Calculated properties

PET-OMat-S (machine-learned potential) gives Au3InBiSb (Amm2) a transverse speed of sound in a polycrystal of 0.941 km/s and an elastic Debye temperature of 109.3 K.

PET-OMat-S (machine-learned potential) gives MgCd3PdPtCu6 (R3m, #160) a transverse speed of sound in a polycrystal of 2.041 km/s and an elastic Debye temperature of 274.1 K.

DFT-r2SCAN predicts that Hf5ZrCO2 (Cm, #8) has a transverse speed of sound in a polycrystal of 2.604 km/s and an elastic Debye temperature of 346.0 K.

MACE-MPA-0 (machine-learned potential) predicts that ordered CsAl0.5Ga0.5C2O6 (P-1, #2) has a transverse speed of sound in a polycrystal of 2.641 km/s and an elastic Debye temperature of 364.5 K.

DFT-r2SCAN gives ordered Zr0.5Ti0.5Ag4 (C2/m, #12) a transverse speed of sound in a polycrystal of 1.891 km/s and an elastic Debye temperature of 243.8 K.

PET-OMat-S (machine-learned potential) gives Mg2Ni10As3P (C2) a transverse speed of sound in a polycrystal of 2.514 km/s and an elastic Debye temperature of 356.1 K.

SevenNet-0 (machine-learned potential) gives LiCu3AgZn4 (Imm2, #44) a transverse speed of sound in a polycrystal of 1.313 km/s and an elastic Debye temperature of 184.6 K.

DFT-PBEsol predicts that Sc4CoCu3 (P4/mmm, #123) has a transverse speed of sound in a polycrystal of 2.836 km/s and an elastic Debye temperature of 374.4 K.

PET-MAD-S 1.6 (machine-learned potential) gives Li3AgPb4Te4F4 (I-42m, #121) a transverse speed of sound in a polycrystal of 1.460 km/s and an elastic Debye temperature of 173.6 K.

DFT-PBEsol predicts that Co4Pd (R-3m, #166) has a transverse speed of sound in a polycrystal of 3.284 km/s and an elastic Debye temperature of 484.6 K.

PET-OMat-S (machine-learned potential) predicts that Sn2Ge6S4Te3Se (Cm) has a transverse speed of sound in a polycrystal of 1.855 km/s and an elastic Debye temperature of 209.1 K.

PET-MAD-S 1.6 (machine-learned potential) gives Zn3STeSe (Cc, #9) a transverse speed of sound in a polycrystal of 2.366 km/s and an elastic Debye temperature of 274.8 K.

DFT-PBEsol gives Sr2LaTaO6 (C2/m) a transverse speed of sound in a polycrystal of 2.716 km/s and an elastic Debye temperature of 368.3 K.

PET-OMat-S (machine-learned potential) gives Li4Al2GaBSe8 (C2, #5) a transverse speed of sound in a polycrystal of 2.279 km/s and an elastic Debye temperature of 268.5 K.

SevenNet-l3i5 (machine-learned potential) predicts that Sc6ON4 (C2/m, #12) has a transverse speed of sound in a polycrystal of 4.844 km/s and an elastic Debye temperature of 686.8 K.

SevenNet-l3i5 (machine-learned potential) gives La2Y2BiSb (Imma, #74) a transverse speed of sound in a polycrystal of 1.446 km/s and an elastic Debye temperature of 153.6 K.